When Se$_{5}$S$_{4}$ in P1 is calculated with r2SCAN+rVV10 (remark: doubtful: it includes the strain energy of another functional's geometry), the enthalpy of mixing ΔH$_{mix}$ with respect to pure P3221 selenium and P3221 sulfur is 35.97 meV atom⁻¹.
We ran PET-OMAD-S+D3(BJ) (machine-learned potential) on Se2S7 in P1 (remark: doubtful: the cell and its end members may not have kept one structure) and found that its enthalpy of mixing ΔH$_{mix}$ with respect to pure P3221 selenium and P3221 sulfur is 19.49 meV atom⁻¹.